DFT results

BAs (F-43m), in tension along [210], other stresses relaxed by r2SCAN meta-GGA → length of the most stretched B–As bond at 0% tensile strain 2.072 Å, length of the most stretched B–As bond at 1% tensile strain 2.081 Å, length of the most stretched B–As bond at 2.5% tensile strain 2.095 Å, length of the most stretched B–As bond at 5% tensile strain 2.119 Å, length of the most stretched B–As bond at 7.5% tensile strain 2.146 Å, length of the most stretched B–As bond at 10% tensile strain 2.173 Å